Simulation summary

At the rev-vdW-DF2 level, an ordered monolayer of the carboxylic acid C12H24O3 (R-COOH → RCOO* + ½ H2, R = 11-hydroxyundecyl) on pristine (111) facet of Ni (3.85 molecules per nm², 1 per cell) (remark: not checked against measurements; uncertain by about 0.2 μB) shows an adsorption-induced change in the spin magnetic moment of the ferromagnetic slab of 0.1 μB per molecule.